Calculated properties

r²SCAN+rVV10 predicts that monoclinic C5H8ClN3 (space group C2/m) has a calculated E_gap of 2.97 eV.
HSE06 predicts that monoclinic CuSiF6·4H2O (space group P21/c) has a calculated E_gap of 5.17 eV.
r2SCAN gives orthorhombic Ta4Ga2C (space group Pbam) a calculated E_gap of 0.00 eV.
HSE06 gives K2AgPbF8 (space group P-1) a calculated E_gap of 2.78 eV.